Computed values

At the r2SCAN+U level, BaFeF4 in Cmc21 shows a Néel temperature of 29 K, a mean-field critical temperature of 72 K, a paramagnetic Curie temperature θ_p of -73 K, a magnon bandwidth W of 9.3 meV and a maximum magnon velocity v_max of 4.8 km s⁻¹. Measurements on it find a Néel temperature of 54.2 K (single crystal). At the r²SCAN level, Ag5Al2 in C2/m shows a compression modulus of 108 GPa. At the HSE06 level, Ga3AlP4 in P-43m, #215 shows a computed smallest direct gap of 2.31 eV and a computed band gap with SOC of 2.27 eV. According to r²SCAN, La2Pd4GeP3 in P4mm has a L* of 73, an a* value of -3, a CIELAB b* (+ yellow, − blue) of 1 and a C* (CIELAB color) of 3. According to r2SCAN+rVV10, FrSeO2Cl in P2_1/m, #11 has an electric field gradient (EFG) V_zz at francium nuclei of -8.81 ×10²¹ V/m², an EFG asymmetry parameter η at the Fr site of 0.58, an electric field gradient (EFG) V_zz at selenium nuclei of -33.2 ×10²¹ V/m², an EFG asymmetry parameter η at the Se site of 0.65, an electric field gradient (EFG) V_zz at chlorine nuclei of 14.0 ×10²¹ V/m² and an EFG asymmetry parameter η at the Cl site of 0.07. At the r2SCAN+U level, LiAc3Co2O9 in P-3m1 shows a hole effective mass in the ab plane of 2.9 m0 and a c-axis hole mass m_h,c of 5.3 m0. According to HSE06, Fr2LiBiI6 in Fm-3m has a computed smallest direct gap of 3.11 eV, a computed band gap with SOC of 1.96 eV and a computed minimum direct band gap with spin-orbit coupling of 1.96 eV. At the r2SCAN+U level, Cu2InIrO6 in C2/c shows an Ir 5d orbital occupancy per atom of 6.3, an occupied Ir 5d band center relative to the valence band maximum of -4.45 eV, an O 2p orbital occupancy per atom of 4.9 and an occupied O 2p band center relative to the valence band maximum of -4.07 eV. At the r²SCAN level, Cu4ZnAl3 in Pmma, #51 shows a bare Drude plasma energy of 6.58 eV, an unscreened plasma energy (minimum over polarisation directions) of 6.35 eV, a position of the lowest plasmon resonance of 16.19 eV, a localised surface plasmon Q factor (−ε_1/ε_2) for 633 nm light of 0.20, a total solar absorptance of an opaque surface of 30 % and a VLT (10 nm film) of 11 %. At the r²SCAN level, PdHg in P2_13, #198 (remark: elastically unstable) shows an elastic stiffness C11 of 130 GPa, an elastic stiffness C12 of 110 GPa and an elastic stiffness C44 of -6.3 GPa. At the r²SCAN level, Tb6Co2Ga in Immm, #71 shows a compression modulus of 55 GPa. At the r²SCAN level, Cr4RhIr in F-43m, #216 shows an optical reflectivity R at 450 nm of 70 %, an optical reflectivity R at 550 nm of 67 %, an optical reflectivity R at 633 nm of 65 % and an optical reflectivity R at 650 nm of 65 %. According to r²SCAN, Pd5ZnSi in P4/mmm, #123 has a cell volume per atom of 14.9 A^3/atom. At the r2SCAN+SOC level, V2MoO8 in Cm shows a spin splitting of the valence band of 0.00 meV and a conduction band spin-splitting energy of 0.00 meV. According to r2SCAN+rVV10, Sn3Bi2Sb6 in R-3m, #166 has an ε_1 at 633 nm of -36 and an imaginary permittivity ε″ at 633 nm of 32. According to r2SCAN+rVV10, Na2PaCl6 in P4_2/mnm, #136 has an E_VBM − E_VBM(opposite spin) of 2.84 eV and an absolute difference between majority- and minority-spin CBM energies of 0.32 eV.